When Hg3Zn3Se4Te2 (Cm) (at 1.5 GPa) is calculated with r2SCAN meta-GGA, the min. optical phonon freq. at Γ (imag. as negative) is 14.23 cm-1.